First-principles data

compound  space group  functional  result
BaScBS₄  P2₁/m  DFT-r2SCAN  5p orbital population per Ba atom (occupied states) 6.0; occupied Ba 5p band center relative to the valence band maximum -12.85 eV; 3d orbital population per Sc atom (occupied states) 1.5; 2p orbital population per B atom (occupied states) 2.3; 3p orbital population per S atom (occupied states) 4.8; occupied S 3p band center relative to the valence band maximum -2.74 eV
Nb12Bi3Sb  Pmmm  DFT-r2SCAN  D(E_F) with spin-orbit interaction 0.31 per eV per atom
CsK2BSe3  Pmmn  r²SCAN+rVV10 shifted to the HSE06 gap  n_∞ 1.89; optical dielectric constant 3.59; optical constant n at 589 nm 1.97; long-wavelength birefringence 0.226; double refraction for 589 nm light 0.281; Abbe no. 15
CaYP₇O₂₀  C2/c  DFT-r2SCAN  elastic modulus c44 41.0 GPa; elastic modulus c55 25.1 GPa; elastic modulus c66 35.8 GPa; elastic modulus c15 -13.8 GPa; elastic modulus c25 1.0 GPa; elastic modulus c35 5.4 GPa